DFT results

La3ScAs5 (space group P63/mcm) was studied in r2SCAN, where its enthalpy of formation equals -1.49 eV per atom.

Within r2SCAN+rVV10, Cs5AsSe4Cl2 (space group Amm2) is found to have a Cl quadrupolar coupling magnitude of 2.26 MHz and a highest NQR transition frequency for Cl of 1.19 MHz.

SrCuAs2O7 (space group P21/c) was studied in r2SCAN, where its C11 equals 96.9 GPa, its C12 equals 47.5 GPa, its C13 equals 45.5 GPa, its C22 equals 122 GPa, its C23 equals 38.5 GPa and its C33 equals 104 GPa.

Within r2SCAN, MgAu4Zn2Sn (space group R-3m) is found to have a dNN(Au–Zn) of 2.63 Å, a dNN(Mg–Au) of 2.80 Å and a dNN(Au–Sn) of 2.93 Å.

Ba2LaF7 (space group Cm) was studied in r2SCAN shifted to the HSE06 gap, where its photon energy hν at the 1 per micron onset of direct absorption equals 8.28 eV, its theoretical onset–gap separation (E_onset − E_gap) equals 0.02 eV, its photon energy hν at the 10 per micron onset of direct absorption equals 8.82 eV, its 589 nm absorption coefficient due to k-conserving transitions equals 0.00 per μm and its ideal PCE at 0.5 μm absorber thickness (direct transitions only) equals 0.0 %.

TiNb5C4 (space group C2/m) was studied in r2SCAN, where its mean imaginary dielectric constant ε₂ due to interband transitions at wavelengths of 800 to 2500 nm equals 32.

CuVS3 (space group Pnma) was studied in r2SCAN, where its C44 equals 14.2 GPa, its C55 equals 37.2 GPa and its C66 equals 22.9 GPa.

Cu17Mg7O24 (space group Pmm2) was studied in r2SCAN, where its saturation magnetisation μ_0M_s equals 0.024 T.